MnFe2Ir intermetallic (#38)
functional: r2SCAN meta-GGA
heat of formation: -0.14 eV per atom

V2GeAs (P21/m), (011) surface
functional: r2SCAN meta-GGA
surface energy per unit area: 1.35 J m⁻²

Pt3AlO2 (platinum aluminum oxide) (#166)
functional: r2SCAN meta-GGA
density ρ: 14.34 g/cc
formation energy with respect to competing phases: 169 meV atom⁻¹
E_coh per atom: 5.69 eV per atom
total DOS at the Fermi energy: 0.64 per eV per atom

Mg3Ga2O4 (magnesium gallium oxide) (#1)
functional: r2SCAN meta-GGA
heat of formation: -1.94 eV per atom

Ti2Fe2GaC3 (P63/mmc)
functional: DFT (PBEsol)
density ρ: 6.42 g/cc
formation energy with respect to competing phases: -23 meV atom⁻¹
total DOS at the Fermi energy: 0.46 per eV per atom

Zn3CoO4 (zinc cobalt oxide) (#26)
functional: r²SCAN+U
density ρ: 5.59 g/cc
formation energy with respect to competing phases: 2 meV atom⁻¹

MnAl2 intermetallic (#71)
functional: r2SCAN meta-GGA
density ρ: 4.24 g/cc
formation energy with respect to competing phases: 28 meV atom⁻¹
E_coh per atom: 3.71 eV per atom
total DOS at the Fermi energy: 0.46 per eV per atom

RuNF2 (Cc)
functional: r²SCAN+rVV10
magnetization M: 0.00 μB per atom